Simulation summary

Task: estimate the r²SCAN+SOC result for the (101) surface of BaMgAu (P4/nmm) (11.9 Å film).
Answer: surface energy per unit area 0.69 J m⁻²

Q: What does SevenNet-l3i5 (machine-learned potential) give for the (110) surface of Rb2MgCdF6 (Fm-3m) (9.0 Å film)?
A: The surface energy per unit area is 0.72 J m⁻².

Task: estimate the r2SCAN result for the (110) surface of Fe4Co5 (I4/mmm) (11.9 Å film).
Answer: surface energy per unit area 2.47 J m⁻²

Q: What does MS0 give for the (001) surface of Pb5Sn2Se7 (C2/m) (9.5 Å film) (remark: doubtful: it includes the strain energy of another functional's geometry)?
A: The surface energy per unit area is 0.24 J m⁻².

Task: estimate the HSE06 result for the (11-20) facet of LaNiGe (P6_3/mmc, no. 194) (6.2 Å slab) (remark: doubtful: it includes the strain energy of another functional's geometry).
Answer: surface energy per unit area 1.34 J m⁻²

Q: What does PBEsol give for the (101) surface of Hf5CuZn4 (P4/mmm) (9.5 Å film)?
A: The surface energy per unit area is 2.16 J m⁻².

Q: What does r2SCAN give for the (010) surface of Sc2Ru3Al (Cmmm) (13.1 Å film)?
A: The surface energy per unit area is 2.02 J m⁻².

Task: estimate the MACE-MPA-0 (machine-learned potential) result for the (110) surface of Mn2Sn3O8 (C2/m) (10.5 Å film).
Answer: surface energy per unit area 0.95 J m⁻²

Q: What does HISS give for the (11-20) facet of Ag6Cu (R-3m, no. 166) (4.3 Å slab) (remark: doubtful: it includes the strain energy of another functional's geometry)?
A: The surface energy per unit area is 0.99 J m⁻².

Q: What does EAM (force field) give for the (0001) facet of AgCu2 (P3_112, no. 151) (13.0 Å slab)?
A: The surface energy per unit area is 1.02 J m⁻².

Task: estimate the WC result for the (111) facet of Rb2NbCl6 (Fm-3m, no. 225) (23.0 Å slab) (remark: doubtful: it includes the strain energy of another functional's geometry).
Answer: surface energy per unit area 0.08 J m⁻²

Q: What does PET-MAD-S 1.6 (machine-learned potential) give for the (010) facet of Fr2Na3I5 (C2/m, no. 12) (7.4 Å slab)?
A: The surface energy per unit area is 0.20 J m⁻².

Q: What does r²SCAN+SOC give for the (100) facet of Pd5Cu2Sb (I4/mmm, no. 139) (6.1 Å slab) (remark: doubtful: it includes the strain energy of another functional's geometry)?
A: The surface energy per unit area is 1.48 J m⁻².

Task: estimate the r²SCAN+rVV10 result for the (001) facet of Ti3Ni2Si4 (C2/m, no. 12) (13.6 Å slab).
Answer: surface energy per unit area 1.91 J m⁻²

Task: estimate the HSE06 result for the (010) facet of ordered Cd0.25Zn0.75S (Cm, no. 8) (3.9 Å slab).
Answer: surface energy per unit area 0.31 J m⁻²

Task: estimate the r2SCAN result for the (100) surface of SrPdP (I41md) (8.4 Å film).
Answer: surface energy per unit area 1.08 J m⁻²

Task: estimate the BEEF-vdW result for the (110) surface of Ti2TaRh3 (P4/mmm) (8.2 Å film) (remark: doubtful: it includes the strain energy of another functional's geometry).
Answer: surface energy per unit area 2.07 J m⁻²

Q: What does PET-MAD-S 1.6 (machine-learned potential) give for the (110) facet of BaSr4Ca (P4/mmm, no. 123) (6.7 Å slab) (remark: doubtful: the cells may differ in a second way, such as a distortion that only some of them made, so their differences needn't come from the stated change)?
A: The surface energy per unit area is 0.37 J m⁻².

Task: estimate the PBEsol result for the (111) facet of Ni6Zn2C (Fm-3m, no. 225) (8.3 Å slab).
Answer: surface energy per unit area 2.22 J m⁻²

Task: estimate the SevenNet-0 (machine-learned potential) result for the (11-20) facet of CdGa2HfO6 (P-3m1, no. 164) (6.8 Å slab).
Answer: surface energy per unit area 0.71 J m⁻²

Task: estimate the PBEsol result for the (110) facet of NaAgC2 (P4/mmm, no. 123) (13.1 Å slab).
Answer: surface energy per unit area 0.18 J m⁻²

Q: What does WC give for the (110) facet of YSc8 (I4/mmm, no. 139) (13.8 Å slab) (remark: doubtful: it includes the strain energy of another functional's geometry)?
A: The surface energy per unit area is 1.31 J m⁻².

Q: What does r2SCAN give for the (001) surface of CoCu2 (P2/m) (18.5 Å film)?
A: The surface energy per unit area is 1.92 J m⁻².

Q: What does rMS-RPBEl give for the (110) facet of Au4Ag3Al (P4/mmm, no. 123) (10.5 Å slab) (remark: doubtful: it includes the strain energy of another functional's geometry)?
A: The surface energy per unit area is 0.89 J m⁻².